Calculated properties

4H-silicon carbide, Pd-for-C substitution, 4H, hex. C site, net charge +2, 1E+20 defects/cc, 300 K, relaxation-time approx., excl. free-carrier scattering | PBEsol (partly with r²SCAN force constants) + T-matrix and Boltzmann transport (remark: the same calculation in r2SCAN missed its lab check on dopants that give free carriers; the defect's scattering is probably a little low; from a small supercell, whose images affect the defect strongly) | ν at 50% cumulative κ_L 5.1 THz | phonon mean free path (MFP) at which cumulative κ reaches 50% of the total 230 nm